DFT results

With ωB97X-D3(BJ), we obtain for the gas-phase ligand exchange WOCl4 + Al(N(CH3)2)3 → WO(N(CH3)2)Cl3 + Al(N(CH3)2)2Cl a W-N distance (new bond in the first product) of 1.89 Å, a W-N Mayer bond order (new bond in the first product) of 1.34, a Hirshfeld charge on the W in the first product of 0.68 e, a Al-Cl distance (new bond in the second product) of 2.10 Å, a Al-Cl Mayer bond order (new bond in the second product) of 1.13 and a Hirshfeld charge on the Al in the second product of 0.57 e.
With PBE0-D3(BJ), we obtain for gaseous W(NtBu)2Cl2 a W-N distance (centre to ligand) of 1.732 Å, a W-Cl distance (centre to ligand) of 2.282 Å, an intrinsic atomic orbital charge on the central W of 1.36 e and a Bader charge on the central W of 2.43 e.